Calculated properties

At the HISS level, CaRh6Ge3Sb in P-6m2 shows a density of states within about 0.4 eV of the Fermi level of 0.245 states/eV per atom.